| formula | system | theory | remark | result |
|---|---|---|---|---|
| amorphous InGaZnO₄ (a-InGaZnO₄) | In atom (bonded to 6 O; 3.95 Å from the defect) at an O vacancy holding one H (charge -1; as H on metal; the missing O was bonded to 1 In, 2 Ga and 1 Zn; nearest metals Ga at 2.0 Å, Zn at 2.0 Å, Ga at 2.2 Å, In at 2.4 Å and Zn at 3.3 Å) | HSE06 on r2SCAN geometries | such values missed their lab check, which had only other elements; a learned potential made the glass; it may ionize in a larger cell; metals trap two of the electrons, and in HSE06 such forms are almost never as stable as charge +1 | ¹¹⁵In C_Q -180 MHz |
| H interstitial in amorphous In-Ga-Zn-O (In:Ga:Zn = 1:2:1) | 171-atom model no. 4, E_F = E_CBM, chemical potential from ½H₂ | DFT (r2SCAN) | a learned potential made the glass; not checked against measurements | formation energy E^f[X^q] of the lowest-energy site, q = +1 -1.36 eV; formation energy at the most stable site in charge state -1 (hydride only at charge -1) 0.93 eV |